Crystal, Case, Method, Remark, Seebeck coefficient at 300 K (doping 1e+18 per cm³) [μV/K], Seebeck coefficient at 300 K (doping 1e+19 per cm³) [μV/K], Seebeck coefficient at 300 K (doping 1e+20 per cm³) [μV/K], Seebeck coefficient at 300 K (doping 1e+21 per cm³) [μV/K]
L12 Al3Ho, p-type transport, r²SCAN with spin–orbit coupling, "The undoped crystal's own electrons and holes change the coefficient by 10 μV/K or more up to 10²¹ per cm³ at 300 K, up to 10²¹ at 600 K and up to 10²¹ at 900 K, and the second set's often at heavier doping and lower temperature too. Those values, of which some even have their sign reversed, hang on the overlap, and on giving electrons and holes the same relaxation time. r2SCAN can close a real gap. In the DFT code and without spin-orbit coupling, HSE06 gives these bands no gap", 0, 0, 0, 0